Calculated properties

At the RPBE ΔSCF on r2SCAN+rVV10 geometries level, a B atom (bonded to 3 Cl, and to N of the surface) of intact adsorbed BCl3 on clean TiN(100) (surface concentration Γ = 0.86 nm⁻²) (remark: its lab check passed, but had no case like this) shows a B 1s core-level binding energy relative to E_F (calibrated against one experimental peak) of 193.01 eV.

According to HSE06 on r2SCAN geometries, an O atom (bonded to 3 In and 1 Zn at 1.95 to 2.30 Å) in low-density a-InGaZnO4 model with ρ = 5.53 g·cm⁻³ (quenched, defect-free, sample ID 1) (remark: such values missed their lab check; a learned potential made the glass) has a C_Q (e²qQ/h) of ¹⁷O of 3.14 MHz.

According to rev-vdW-DF2//r2SCAN+rVV10, the reaction Ru(EtCp)2 → C14H17Ru* + H* (by C-H scission; Ru(EtCp)2 = bis(ethylcyclopentadienyl)ruthenium) at a full inhibitor layer of ethanol (bound by EtOH → C2H5O* + ½ H2; 5.7 per nm²) on clean Ru(0001) (supercell area of 1.57 nm²) (remark: not checked against measurements; the inhibitors move aside, over an unknown barrier) has an apparent barrier (transition state vs. separated reactants) of 1.09 eV, an energy barrier with respect to the adsorbed state of 1.65 eV, a ΔE_TS = E_TS(with inhibitor) − E_TS(without inhibitor), best site on each surface of 2.93 eV and an adsorbed-product state energy with respect to the isolated reactants of 0.24 eV.

According to ωB97M-V/C-PCM//B3LYP-D4 with no outer waters and a literature proton hydration energy, the aqueous equilibrium [WO4]²⁻ + Cl⁻ + H2O + H⁺ ⇌ [WO2Cl(OH)3]²⁻ (remark: not checked against measurements, and ωB97M-V/SMD's mean absolute error on binding constants is 8.1 log units) has a log10(K_eq) at T = 25 °C of 5.7.

According to ωB97M-V/SMD//B3LYP-D4, the first transition state in the aqueous oxidation of the Si-Si bond of SiH(OH)-SiH2 in the ring SiH(OH)(SiH2)4 (a cluster model of amorphous silicon) by H2O2 (3 further explicit waters, etchant at 1 mol/L, multistep oxidation; at this point: Si-O forms and 3 H transfers) has a Si-Si Wiberg bond order (bond to the leaving group) of 0.92, an IAO partial charge of the central Si of 0.79 e, an IAO partial charge of the leaving silicon atom of 0.15 e and a WBI of the forming Si–O bond of 0.41.

At the DFT (PBEsol) level, diffusion of the Ni self-interstitial along the (101) twin boundary in MnP-type NiSi (remark: not checked against measurements; a path might leave an antisite behind) shows a ΔE_m ([-101]) of 2.03 eV, a lowest activation energy for migration along the boundary minus that in the bulk of -1.80 eV and a migration barrier in the easiest direction minus the bulk's, plus the segregation energy of -3.33 eV.

According to r2SCAN+rVV10, zinc blende AlN co-doped with 16.7% Ca and 8.33% Ta on the cation sites (0 GPa, Al36Ca8Ta4N48 quasirandom supercell, single configuration) has a V per cation of 23.37 Å^3.

At the HSE06 on r2SCAN+rVV10 geometries level, calcium-doped Hf0.5Zr0.5O2, antipolar orthorhombic phase (Pbca), 3.12% of cation sites doped, 1.56% of oxygen sites vacant as compensation (0 GPa, Zr16Hf15CaO63 quasirandom supercell, single configuration) (remark: not checked against measurements) shows an energy relative to the polar orthorhombic Pca2_1 phase of -9.1 meV per formula unit.

According to LDA on r2SCAN+rVV10 geometries, beryllium substituting for zinc at the 180-degree domain wall on (21-30) in wurtzite ZnO (IDB* wall with one kink per 2.5 unit cells, moving by kink propagation, q = 0, wall area per defect 89 Å²) (remark: not checked against measurements) has an easier-direction activation barrier for a domain-wall step across the defect of 0.730 eV, an E_a for the wall step through the defect, harder direction of 0.732 eV, a largest overall uphill energy for the domain wall to get past the defect, easier of the two directions of 0.730 eV, an overall DW propagation barrier across the defect site (harder direction) of 0.749 eV and a ΔE‡ for motion of the undefected domain wall, same area of wall of 0.524 eV.

According to RPBE//r2SCAN+rVV10, the etch step *Cu + *I → CuI(g) (the Cu is an adatom, and takes I from the terrace) on Cu(111) with 1.1 I per nm² on its terrace (0.88 nm² cell) (remark: not checked against measurements; a higher saddle may lie on the way) has a forward activation energy of 0.03 eV, a reverse barrier from the adsorbed products of 0.14 eV and an effective barrier including desorption, defined as the largest rise from any state to a later state of 1.66 eV.

According to r2SCAN+rVV10, the reaction SiH2CH3* + H* → SiH2* + CH4(g) (elimination from an adsorbed fragment; the group's CH3 leaves with the other site's H) at two bonded surface atoms (Si-SiH2CH3 and Si-H) on otherwise saturated H/Si(110) surface (simulation cell of area 1.25 nm²) (remark: not checked against measurements; other bonds change too; the path's product lies well above the lowest) has a reaction energy to the separated products of 2.34 eV and an energy required to desorb the gaseous product of 0.14 eV.

At the r2SCAN with HSE06 band edges level, As on Ti's site in Pb2ZrTiO6 (R3m) (remark: this method missed its lab check) shows a maximum stable charge state of 1 e and a lowest stable charge state q of -1 e.

According to r2SCAN on r2SCAN+rVV10 geometries, reacted Si2H6 (split into 2 × SiH (on Ru) and 4 × H (on Ru)) on clean RuAl(110) (surface concentration Γ = 1.00 nm⁻²) (remark: other products may be lower) has a work function of the adsorbate-covered surface of 4.63 eV.

At the hybrid DFT (HSE06) level, the (P_Si–C_N) defect complex in β-silicon nitride (P63/m) (lowest-energy structure taken separately for each charge) (remark: the supercell may bias an open shell's anisotropy; not checked against measurements) shows a lowest diagonal component of the elastic dipole tensor in its principal axes, for charge state +1 and a Fermi level at the valence band edge (positive if it swells the crystal) of -6.2 eV, a middle of the three eigenvalues of the elastic dipole P, charge state q = +1, Fermi level pinned at the VBM, P > 0 for expansion of 3.7 eV and a highest elastic dipole principal value for the defect with charge +1, Fermi level at the top of the valence band (expansion positive) of 5.8 eV.

At the r2SCAN+rVV10 level, CH3 on bare alpha-Al2O3(0001) (molecular adsorption, coverage 0.73 nm⁻²) (remark: not checked against measurements) shows an adsorption energy, defined as E(adsorbate/surface) − E(surface) − E(free adsorbate) of -0.67 eV.

At the ωB97X-D3(BJ) level, gaseous TaCl5(thf)⁻ (doublet, anion of: pentachloro(tetrahydrofuran)tantalum) shows a ZPE of 3.425 eV.

At the CCSD(T)//ωB97X-D3(BJ) level, gas-phase formation of the bare P⁺ ion via e⁻ + P(SH) → P⁺ + SH + 2e⁻ (remark: not checked against measurements; a ground state's spin is unsure) shows a thermochemical reaction threshold ΔE(0 K) of 13.08 eV.

According to PBE0-D3(BJ)//ωB97X-D3(BJ), the reaction SiF3Cl(g) + e⁻ → SiF3⁺(g) + Cl(g) + 2e⁻ (remark: not checked against measurements) has a thermochemical reaction threshold ΔE(0 K) of 14.15 eV.

According to DFT (r2SCAN), cleavage on the (110) plane of CoSi2 (Fm-3m) (fluorite-type structure, cut between atomic planes 1.88 Å apart, with Co and Si outermost on both sides) has a normal traction T_n at rigid opening δ = 0.15 Å of 18.9 GPa, a normal traction T_n at rigid opening δ = 0.3 Å of 28.4 GPa, a normal traction T_n at rigid opening δ = 0.45 Å of 31.4 GPa, a normal traction T_n at rigid opening δ = 0.49 Å of 31.2 GPa, a normal traction T_n at rigid opening δ = 0.6 Å of 30.7 GPa and a normal traction T_n at rigid opening δ = 0.8 Å of 26.5 GPa.

At the RPBE level, MeSH adsorbed on bare β-Mo2N(001) (molecular adsorption, coverage 0.69 nm⁻²) (remark: the surface is metastable, as it has a lower form; at best metastable, as a reacted form is lower in r2SCAN+rVV10) shows a shortest S_ads–Mo_surf bond distance of 2.56 Å.

According to r2SCAN-D4//ωB97X-D3(BJ), electron ionization of gaseous TiH with loss of a neutral hydrogen atom to leave Ti⁺ + 2e⁻ (remark: not checked against measurements) has a thermochemical reaction threshold ΔE(0 K) of 9.10 eV.

According to ωB97M-V/SMD//B3LYP-D4, the aqueous cleavage of the Si-O bond of Si(OH)3-OH by HF (1 further explicit water, etchant at 1 mol/L, associative path) (remark: this method missed its lab check) has a relative Gibbs energy of the pre-reactive complex (25 °C, separated reactants as zero) of 22.5 kJ/mol, a free energy of TS1 with respect to the isolated reactants at 25 °C (Si–F formation with 2 H transfers) of 77.8 kJ/mol, a Gibbs energy of the addition intermediate at 25 °C measured from the isolated reactants of 18.5 kJ/mol, a Gibbs energy of the Si–O cleavage transition state (TS2) at 25 °C measured from the reactants at infinite separation of 18.7 kJ/mol and a relative Gibbs energy of the post-reaction complex (25 °C, separated reactants as zero) of -8.7 kJ/mol.

According to PBEsol ΔSCF on r2SCAN geometries, Ru_i in zinc-blende gallium arsenide (F-43m) (charge +2, atom: As with 4 Ga at 2.49 to 2.50 Å and 1 Ru at 2.80 Å, 2.8 Å from the defect) (remark: such values missed their lab check; one k-point can split like atoms by about 0.3 eV) has an E_B(As 3d) − E_B(As 3d, perfect crystal) of 0.55 eV.

According to rev-vdW-DF2, the band of the O-H stretch of OH bonded to Hf (the 2nd highest in wavenumber of 3 such; one mode per cell) at the reacting site before the step Hf-O-H* + ZrCl4 → Hf-O-ZrCl3* + HCl (earlier: HfCl4 binds at O-H and loses Cl as HCl, then H2O replaces the grafted group's Cl with OH, releasing HCl (three times)) on hydroxylated α-cristobalite SiO2(101) (single silanols, 4.9 OH/nm²) (simulation cell of 1.6 nm²) has a ⟨d⟩ of the stretching bonds of 0.969 Å.